monoclinic N1 Ti1 in Cm was studied in revTPSS, where its calculated band gap equals 0.00 eV. Measurements on N1 Ti1 (phase not stated) find a band gap of 0 eV (metallic, no gap).